First-principles data

compound, symmetry, system, theory, remark, result
product complex of the gas-phase protolysis Ir(MeCp)(cod) + HI → Ir(cod)I + MeCpH, -, "singlet; MeCpH: 1-methylcyclopentadiene, cod: 1,5-cyclooctadiene", PBE0-D3(BJ)//ωB97X-D3(BJ), not checked against measurements, H − H(separated reactants) at 298 K -60.1 kJ/mol
"amorphous mixed oxide of indium, gallium and zinc in the atomic proportions 1:3:6", -, "O atom (of a hydroxyl; neighbours Ga at 1.99 Å (which has 4 O), Zn at 2.03 Å (4 O), Zn at 2.15 Å (4 O); H at 0.969 Å; 0.97 Å from the defect) at interstitial H (charge +1; as a hydroxyl; nearest metals Ga at 2.4 Å, Zn at 2.4 Å, Zn at 2.6 Å, Ga at 3.2 Å and Zn at 3.4 Å), spectrum broadened by 1 eV, photon energies calibrated using the experimental ZnO peak", r2SCAN with a full core hole, not checked against measurements; a learned potential made the glass, maximum cross-section σ_max of the 1st of 3 O K-edge absorption peaks 1.33 Mb; oxygen K-edge photoabsorption cross section at peak 2 of 3 1.10 Mb; photoabsorption cross-section σ at the 3rd of 3 O K-edge peaks 0.51 Mb
α-GeTe, -, "bromine-on-tellurium substitution (Br(Te)), growth conditions chosen to minimise the dopant's formation energy, chemical potentials of -1.08 eV (Br) and -0.08 eV (Te) referenced to the elements", r2SCAN+rVV10 with HSE06 band edges + a hydrogenic model with r2SCAN's band mass, not checked against measurements, energy of formation for net charge 0 with the electron chemical potential at the VBM 1.54 eV
BHCl2* dissociation to BHCl* + Cl* at the (111) surface of nickel, -, -, rev-vdW-DF2, not checked against measurements, "surface reaction energy ΔE, each adsorbate in its own cell -0.66 eV"
Cu + Os system (two neutral atoms in free space), -, energetically lowest electronic state obtained, scalar-relativistic r2SCAN, -, HOMO energy at 0.35 Å -5.57 eV; HOMO energy at 0.4 Å -5.43 eV; HOMO energy at 0.45 Å -5.46 eV; HOMO energy at 0.5 Å -5.42 eV; HOMO energy at 0.6 Å -4.95 eV; HOMO energy at 0.7 Å -4.36 eV
gaseous Si(NMe2)3(dmae), -, dmae: 2-dimethylaminoethoxo, PBE0-D3(BJ), -, electric dipole moment 1.12 D; orbital energy of the HOMO -5.89 eV; calculated ε_LUMO − ε_HOMO 5.63 eV; zero-point vibrational energy (ZPVE) 1036.1 kJ/mol; S°_298 637 J/(mol K); strongest IR band position (harmonic) 3012 1/cm
Rh(EtCp)(COD)/purge/O3/purge recipe for thermal ALD of Rh on Rh(111), -, "doses: 10 Pa for 2 s then 100 Pa for 10 s, with 5 s purges, cod: 1,5-cyclooctadiene", a mean-field microkinetic model on r2SCAN+rVV10//rev-vdW-DF2 (worse than guessing on published processes), "this model missed its lab check; the model has no sink for the precursor's carbon, so any that stays limits growth; no sign that the precursor is stable; the slab's lower magnetic state isn't used", "maximum deposition temperature within the ALD window, scanned from 50 to 400 °C 400 °C"
native copper oxide modeled as Cu2O(100) with 5.6 bridging OH nm⁻², -, "reaction O-H* + WF6 → O-WF5* + HF, cell footprint 1.43 nm²", r2SCAN+rVV10, -, W–O bond length of the newly formed bond in the product 1.82 angstrom
4H-CSi, -, "manganese-on-silicon substitution (Mn(Si)), charge-state-specific ground-state geometry", DD-r2SCAN, not checked against measurements, "relaxation volume for q = -1, E_F at the VBM 5.3 Å³; relaxation volume at charge -1, Fermi level at the bottom of the conduction band 4.9 Å³; strain derivative of the defect formation energy, dE_f/dε, for biaxial tension in the (001) plane, q = -1, E_F at the VBM -184 meV/%; ∂E_form/∂ε for [100] uniaxial loading with free lateral relaxation, tensile strain positive, charge -1, Fermi energy at the VBM -73 meV/%"
OSG (SiCOH) with two methyl groups per three Si atoms (modeled as Si27C18O45H54), -, "reaction Si-O + NH3 → Si-NH2 + H-O of one molecule with one Si-O bond, mean of representative bonds, n = 3", r2SCAN+rVV10, this method missed its lab check on reaction energies; the glass is a bond-switching model, "net reaction energy E_rxn (reference: molecule in vacuum and empty glass matrix, negative values favorable) 0.63 eV"
W in place of one Rh atom 0.5 Å below the Si-terminated MnP-type RhSi(011) surface, -, axes b < a < c, RPBE on rescaled rev-vdW-DF2 geometries, the same calculation in rev-vdW-DF2 missed its lab check on pure metals, "ΔE_sub (W from W(s), Rh to Rh(s)) 2.87 eV; seg. energy (ref. like site at depth 3.3 Å, negative favors this site) 0.48 eV"
amorphous SiO2 with 4.1 OH/nm², -, "MoCl5 adsorbed on a full inhibitor layer of butanoic acid (bound by nPrCOOH + OH* → C4H7O2* + H2O; 3.4 per nm²), less one molecule per cell,, cell footprint 1.45 nm²", transition-state theory on rev-vdW-DF2//r2SCAN+rVV10, not checked against measurements; one patch of a glass that a learned potential made; the slab has a lower form; with estimated vibrations, Arrhenius activation energy for molecular desorption (400 °C) 0.97 eV; log10 k_des (k_des in s⁻¹) for desorption of the intact molecule at 250 °C 8.4; log10 k_des (k_des in s⁻¹) for desorption of the intact molecule at 400 °C 10.5; log10 k_des (k_des in s⁻¹) for desorption of the intact molecule at 550 °C 11.8
"amorphous mixed oxide of indium, gallium and zinc in the atomic proportions 1:3:2", -, "Zn atom (bonded to 4 O at 1.91 to 2.02 Å), defect-free, melt-quenched sample 4", HSE06 on r2SCAN geometries, such values missed their lab check; a learned potential made the glass, C_Q(⁶⁷Zn) -22.7 MHz
Ge2LaRu2, "I4/mmm, no. 139", cell and coordinates from the r²SCAN meta-GGA, LAK + Boltzmann transport with a constant mean free path, the same calculation in r2SCAN missed its lab check; so anisotropic that a polycrystal's value can lie far from the mean, "low-field ordinary Hall constant at 295 K for a field applied along the a direction (positive if hole-like) 2.43 ×10⁻¹⁰ m³/C; ordinary Hall coefficient R_0 in the low-field limit (T = 295 K, H ∥ c, negative for electrons) 2.23 ×10⁻¹⁰ m³/C; 295 K ordinary Hall coeff. (low field, avg. over directions, − for electrons, + for holes) 2.37 ×10⁻¹⁰ m³/C"
Pt(CH3)2(cod) adsorbed on Si-terminated PtSi(011) (axes b < a < c), -, "cod: 1,5-cyclooctadiene", detailed balance with unit sticking on optB88-vdW//rev-vdW-DF2, the same calculation in rev-vdW-DF2 missed its lab check on binding energies, "desorption rate constant at 200 °C, log10(k/s⁻¹) -3.6; desorption rate constant at 300 °C, log10(k/s⁻¹) 0.3; desorption rate constant at 400 °C, log10(k/s⁻¹) 2.9"
a-InZnO (In:Zn = 5:1), -, "In atom (bonded to 5 O; to 6 O without the defect; 3.72 Å from the defect) at an O vacancy (charge +2; the missing O was bonded to 4 In; nearest metals In at 2.3 Å, In at 2.5 Å, In at 2.6 Å, In at 2.7 Å and Zn at 3.2 Å)", DFT (r2SCAN), "not checked against measurements; a learned potential made the glass; without the cell's charged background, about 0.2 eV higher per unit of positive charge; with the core hole its sign may differ", "initial-state chemical shift of the In 1s binding energy from its mean in the defect-free film 0.03 eV; In 1s BE shift (initial state only, same atom, defective minus pristine) 0.10 eV"
bare Mo(110) versus amorphous Si3N4 with 4.3 NH2 and 4.3 NH per nm², -, "initial uptake of Mo(C6H6)2 after the inhibitor (dimethylamino)trimethylsilane (100 Pa; a full layer wherever it stays), precursor at 10 Pa", transition-state theory on optB88-vdW//r2SCAN+rVV10 (no better than guessing on published processes), "r2SCAN+rVV10 missed its lab check on sticking probabilities; first steps on ideal surfaces, not a film's selectivity; one patch of a glass that a learned potential made; the limits are for a further step that takes 1 s or no time; the slab has a lower form; this approach missed its lab check on selectivity; uptake on Mo(110) is rough; uptake on Si3N4 may be too low", "log10 uptake-rate ratio, Mo(110) over Si3N4, at 150 °C (lower bound) 6.5; log10 uptake-rate ratio, Mo(110) over Si3N4, at 250 °C (lower bound) 5.3; log10 uptake-rate ratio, Mo(110) over Si3N4, at 350 °C (lower bound) 4.5; upper limit of log10 of the uptake rate on Mo(110) over that on Si3N4 at 150 °C 9.1; upper limit of log10 of the uptake rate on Mo(110) over that on Si3N4 at 250 °C 7.2; upper limit of log10 of the uptake rate on Mo(110) over that on Si3N4 at 350 °C 6.0"
reaction acac* → CH3C(CH)O* + CH3CO* on Al/Rh-terminated RhAl(110), -, acac: acetylacetonate, harmonic transition-state theory on r2SCAN+rVV10//rev-vdW-DF2, the same calculation in rev-vdW-DF2 missed its lab check on barriers, "log10 of the forward rate constant in s⁻¹ at 200 °C 7.0; log10 of the forward rate constant in s⁻¹ at 300 °C 8.2; log10 of the forward rate constant in s⁻¹ at 400 °C 9.0; log10 of the reverse rate coefficient in s⁻¹ per surface site at 300 °C, for unit coverages of the reacting species 6.1"
wurtzite ZnO, P63mc, "Al on Zn's site next to a vacancy of Zn, charge +1, spin 1, about Cs symmetry, nucleus: Al with 4 O at 1.73 to 1.81 Å, part of the defect, 4.8 Å from the atom with the most spin", DD-PBE0 on HSE06 geometries, -, quadrupole coupling constant C_Q(²⁷Al) -5.70 MHz; integrated spin magnetization in the atom's Voronoi volume 0.000 electrons
Al adatom on Al/Mo-terminated A15 Mo3Al(100), -, "unreconstructed surface, lowest-energy termination", DFT (r2SCAN), not checked against measurements; may include the magnetism of the slab's underside; uses lower magnetic states in which it wasn't relaxed; this ideal face wouldn't be stable in equilibrium, effective energy of formation at 300 °C with respect to the bulk stoichiometric crystal -0.28 eV
a-InGaZnO4, -, "O atom (bonded to 2 In and 2 Zn; 2.78 Å from the defect) at interstitial H (charge +1; as a hydroxyl; nearest metals Ga at 2.4 Å, Zn at 2.5 Å, Zn at 2.7 Å, Zn at 2.8 Å and Ga at 2.9 Å)", DFT (r2SCAN), "not checked against measurements; a learned potential made the glass; includes a lasting rearrangement of the glass; without the cell's charged background, about 0.2 eV higher per unit of positive charge; with the core hole its sign may differ", "initial-state chemical shift of the O 1s binding energy from its mean in the defect-free film -0.57 eV; O 1s BE shift (initial state only, same atom, defective minus pristine) -0.28 eV"
the reaction Al(N(CH3)2)Cl2* → AlCl2* + N(CH3)2* on Al/Ni-terminated NiAl(110), -, -, rev-vdW-DF2, -, "length of the breaking Al-N bond in the transition state 3.26 angstrom; magnitude of the imaginary vibrational wavenumber at the saddle point, slab kept rigid 64 1/cm; net charge on the adsorbate at the saddle point (Bader partitioning) -0.37 e; zero-point energy contribution to the forward activation barrier -0.06 eV"
gaseous MoI5, -, name: molybdenum pentaiodide, binary-encounter-Bethe (BEB) theory on Hartree-Fock orbitals with an ωB97M-V threshold, not checked against measurements; Hartree-Fock's electronic state may differ from DFT's, total electron ionization cross section at 70 eV 29.0 Å²; total electron ionization cross section at 100 eV 26.7 Å²; total electron ionization cross section at 200 eV 19.6 Å²; total electron ionization cross section at 500 eV 10.8 Å²; total electron ionization cross section at 1000 eV 6.40 Å²
amorphous In2O3, -, "In atom (with a share of the trapped electrons; neighbours O at 2.15, 2.17, 2.51 and 2.52 Å; nearest metal In at 3.09 Å; 1.71 Å from the defect) at an O vacancy (charge 0; the missing O was bonded to 3 In; nearest metals In at 1.7 Å, In at 2.1 Å, In at 2.3 Å, In at 3.3 Å and In at 4.0 Å)", HSE06 ΔSCF on r2SCAN geometries, not checked against measurements; a learned potential made the glass; the structure isn't a minimum in HSE06; it may ionize in a larger cell, "In 3d chemical shift in binding energy, referenced to the average of all In sites in the defect-free film -0.44 eV"